Ta5Rh (Cmmm) by HSE06 → density of states within about 0.2 eV of the Fermi energy 0.556 states/eV per atom
Ti₄N₃ (Cmmm), W_{Ti} (5-fold site), on 1 of 16 sublattice sites by vdW-DF2 → density of states within about 0.4 eV of the Fermi energy 0.522 states/eV per atom
Hf₃Pt₂Ag₃ (P6̄2m) by MACE-MPA-0 (machine-learned potential) → K_0 117 GPa
V2ZnN (P63/mmc), (10-10) surface, 12.4 Å film by HISS → E_vac − E_F 4.1 eV